Computed values

Calculations on Nb_Hf in the TiN(001)–m-HfO2(010)–TiN(001) capacitor stack (monoclinic HfO2 region, 3.1 Å away from the last atomic plane of the electrode at interface 1, bonded to 7×O, 9.4×10¹³ cm⁻²) with GGA-PBEsol (remark: one site in one model; includes another atom's leaving its site; includes a wider rearrangement of the stack; not checked against measurements) yield a formation energy at the electrode's Fermi level (against bcc Nb and hcp Hf) of 3.07 eV.

Calculations on interstitial F in a stack of orthorhombic Hf0.5Zr0.5O2 between TiN(111) electrodes with 5.6 more O per nm² (7.9 Å from the electrode's outer plane at interface 1, in the orthorhombic Hf0.5Zr0.5O2, 6.3×10¹³ per cm²) with r²SCAN (remark: one site in one model; only one void was searched; not checked against measurements) yield a formation energy at the electrode's Fermi level (against F2 molecules) of -4.29 eV.

With HSE06, we obtain for Ta on Hf's site in a stack of monoclinic HfO2(001) between TaC(001) electrodes (3.3 Å from the electrode's outer plane at interface 1, in the monoclinic HfO2, at a site bonded to 1 C + 5 O, 7.5×10¹³ per cm²) (remark: one site in one model; the defect moves or rebonds away from this site; includes another atom's leaving its site; includes a wider rearrangement of the stack; a hybrid's energy for a metal is a doubtful reference; not checked against measurements) a formation energy at the electrode's Fermi level (against bcc Ta and hcp Hf) of 1.52 eV.

Calculations on V_O in TiN(001)/a-SiO2/TiN(001) with 1.7×10¹⁴ cm⁻² extra O (within the amorphous SiO2 layer, d = 3.9 Å from the electrode's outermost plane, interface 1, 2 Si neighbours, 8.6×10¹³ cm^-2) with HSE06 (remark: one site in one model; not checked against measurements) yield a formation energy at the electrode's Fermi level (against O2 molecules) of 5.45 eV, a scavenging energy to move this site's O into the electrode (negative if favourable) (on an inner site of the electrode's N, which is pushed towards the interface or into it) of 3.88 eV, a scavenging energy to move this site's O into the electrode (negative if favourable) (in a vacancy of N that the electrode already has) of 1.30 eV and an energy to move this site's O to the nearer interface (negative if favourable) of 1.56 eV.

With r²SCAN, we obtain for La_Hf in an MIM capacitor (monoclinic HfO2(010) dielectric, Mo(110) electrodes, 5.6 extra O/nm²) (monoclinic HfO2 region, 5.3 Å away from the last atomic plane of the electrode at interface 1, bonded to 7×O, 9.4×10¹³ cm⁻²) (remark: one site in one model; not checked against measurements) a formation energy at the electrode's Fermi level (against double hcp La and hcp Hf) of 1.12 eV.

Calculations on H on O's site in a stack of amorphous HfO2 between TaN(001) electrodes (1.7 Å from the electrode's outer plane at interface 1, at a site bonded to 3 Hf + 1 Ta, 8.0×10¹³ per cm²) with r²SCAN (remark: one site in one model; not checked against measurements) yield a formation energy at the electrode's Fermi level (against H2 molecules and O2 molecules) of 5.70 eV.

Calculations on H interstitial in a metal–insulator–metal stack of amorphous Al2O3 with Mo(110) electrodes (site 9.0 Å from the electrode's outer plane (interface 2, in a-Al2O3), 8.9×10¹³ /cm²) with r²SCAN (remark: one site in one model; a lone defect's would differ; only one void was searched; not checked against measurements) yield a formation energy at the electrode's Fermi level (against H2 molecules) of 0.38 eV.

Calculations on a Pt vacancy in a stack of amorphous HfO2 between Pt(111) electrodes (in the electrode's outer plane at interface 1, at a site bonded to 1 O + 9 Pt, 9.9×10¹³ per cm²) with r²SCAN (remark: one site in one model; not checked against measurements) yield a formation energy at the electrode's Fermi level (against fcc Pt) of 0.73 eV.

Calculations on Al on Si's site in a stack of amorphous SiO2 between Ru(0001) electrodes with 1.1 more O per nm² (10.3 Å from the electrode's outer plane at interface 1, in the amorphous SiO2, at a site bonded to 4 O, 10.5×10¹³ per cm²) with r²SCAN (remark: one site in one model; a lone defect's would differ; not checked against measurements) yield a formation energy at the electrode's Fermi level (against fcc Al and Si) of 1.12 eV.

With LAK, we obtain for N on O's site in a stack of monoclinic ZrO2(010) between TiN(001) electrodes with 5.5 more O per nm² (4.6 Å from the electrode's outer plane at interface 1, in the monoclinic ZrO2, at a site bonded to 3 Zr, 9.2×10¹³ per cm²) (remark: one site in one model; not checked against measurements) a formation energy at the electrode's Fermi level (against N2 molecules and O2 molecules) of 4.02 eV.

Calculations on N on O's site in a stack of monoclinic HfO2(010) between W(110) electrodes (interface 1, 1.5 Å from the electrode's outermost plane, site bonded to 1 Hf and 2 W, 9.4×10¹³ /cm²) with LAK (remark: one site in one model; the defect moves or rebonds away from this site; includes a wider rearrangement of the stack; not checked against measurements) yield a formation energy at the electrode's Fermi level (against N2 molecules and O2 molecules) of 2.23 eV.

With r²SCAN, we obtain for C interstitial in a metal–insulator–metal stack of amorphous HfO2 with Ru(0001) electrodes (d = 1.0 Å from the electrode's outermost plane, interface 1, 10.5×10¹³ cm^-2) (remark: one site in one model; not checked against measurements) a formation energy at the electrode's Fermi level (against graphite) of 0.10 eV.

Calculations on interstitial O in a stack of orthorhombic Hf0.5Zr0.5O2 between W(001) electrodes with 6.0 more O per nm² (7.1 Å from the electrode's outer plane at interface 1, in the orthorhombic Hf0.5Zr0.5O2, 7.5×10¹³ per cm²) with HSE06 (remark: one site in one model; the defect moves or rebonds away from this site; includes a wider rearrangement of the stack; a lone defect's would differ; only one void was searched; not checked against measurements) yield a formation energy at the electrode's Fermi level (against O2 molecules) of -3.91 eV.

With r²SCAN, we obtain for N_O in an amorphous-HfO2 stack with Ti3AlC(001) electrodes on both sides (within the amorphous HfO2 layer, d = 8.8 Å from the electrode's outermost plane, interface 1, 3 Hf neighbours, 7.2×10¹³ cm^-2) (remark: one site in one model; includes a wider rearrangement of the stack; not checked against measurements) a formation energy at the electrode's Fermi level (against N2 molecules and O2 molecules) of 3.05 eV.

Calculations on the O vacancy in TiN(001)/a-Ta2O5/TiN(001) (interface 2, 2.1 Å from the electrode's outermost plane, site bonded to 2 Ta and 1 Ti, 8.6×10¹³ /cm²) with HSE06 (remark: one site in one model; not checked against measurements) yield a formation energy at the electrode's Fermi level (against O2 molecules) of 6.01 eV, a scavenging energy to move this site's O into the electrode (negative if favourable) (on an inner site of the electrode's N, which is pushed towards the interface or into it) of 6.89 eV, a scavenging energy to move this site's O into the electrode (negative if favourable) (in a vacancy of N that the electrode already has) of 1.84 eV and an energy to move this site's O to the nearer interface (negative if favourable) of 3.24 eV.

Calculations on H_i in an a-SiO2 stack between TaN(001) electrodes with 4.0 O/nm² in excess (site 8.2 Å from the electrode's outer plane (interface 1, in a-SiO2), 8.0×10¹³ /cm²) with r²SCAN (remark: one site in one model; includes a wider rearrangement of the stack; only one void was searched; not checked against measurements) yield a formation energy at the electrode's Fermi level (against H2 molecules) of -1.85 eV.

With HSE06, we obtain for interstitial H in a stack of amorphous SiO2 between Pt(111) electrodes (10.4 Å from the electrode's outer plane at interface 1, in the amorphous SiO2, 9.9×10¹³ per cm²) (remark: one site in one model; a lone defect's would differ; includes a false magnetism of the electrode; far spins add noise; only one void was searched; not checked against measurements) a formation energy at the electrode's Fermi level (against H2 molecules) of 1.17 eV.

Calculations on an N vacancy in a stack of amorphous Al2O3 sandwiched between TiN(001) electrodes, with an excess of 5.2 O per nm² (depth in electrode 4.3 Å (from interface 1), coordination 6 Ti, sheet density 8.6×10¹³ cm⁻²) with GGA-PBEsol (remark: one site in one model; not checked against measurements) yield a formation energy at the electrode's Fermi level (against N2 molecules) of 3.00 eV.

Calculations on oxygen vacancy defect in an amorphous Al2O3 capacitor with top and bottom Ru(0001) electrodes (within the amorphous Al2O3 layer, d = 7.1 Å from the electrode's outermost plane, interface 1, 3 Al neighbours, 10.5×10¹³ cm^-2) with LAK (remark: one site in one model; includes a wider rearrangement of the stack; far spins add noise; not checked against measurements) yield a formation energy at the electrode's Fermi level (against O2 molecules) of 3.84 eV, a scavenging energy to move this site's O into the electrode (negative if favourable) (between the electrode's inner atoms) of 4.86 eV and an energy to move this site's O to the nearer interface (negative if favourable) of 0.85 eV.

Calculations on interstitial H in a stack of amorphous Al2O3 sandwiched between W(110) electrodes, with an excess of 6.2 O per nm² (d = 1.2 Å from the electrode's outermost plane, interface 1, 8.8×10¹³ cm^-2) with LAK (remark: one site in one model; not checked against measurements) yield a formation energy at the electrode's Fermi level (against H2 molecules) of -0.52 eV.

With LAK, we obtain for Al substituting for Mo in an amorphous SiO2 capacitor with Mo(110) electrodes and 1.8 additional O atoms per nm² (outermost electrode layer at interface 1, site coordinated by 6 Mo + 2 O, 8.9×10¹³ cm⁻²) (remark: one site in one model; includes a wider rearrangement of the stack; not checked against measurements) a formation energy at the electrode's Fermi level (against fcc Al and bcc Mo) of -1.16 eV.